Computed values

formula	symmetry	system	theory	remark	E_vac − EF [eV]
fluorite-type Al₂Cu	Fm3̄m	(110) facet, film 6.1 angstroms in thickness	PBEsol	-	4.54
CsNaAu₂	P4/mmm	(110) facet, film 11.1 angstroms in thickness	PBE	-	2.98
Ag₂CuSn	Pmmn	(100) facet, film 7.1 angstroms in thickness	PBE	-	4.41
CrMoCN	P3m1	(112̄0) facet, film 8.4 angstroms in thickness	PBE	doubtful	4.23
TiPdSi₂	Pmn2₁	(100) facet, film 3.9 angstroms in thickness	WC	-	4.55
TiMoSi₂	Pmn2₁	(100) facet, film 7.9 angstroms in thickness	PBEsol	-	4.36
PbPd₂As₂	P4/nmm	(100) facet, film 8.8 angstroms in thickness	PBEsol	-	4.67
MnFeCo	Fmm2	(100) facet, film 5.5 angstroms in thickness	PBEsol	-	4.00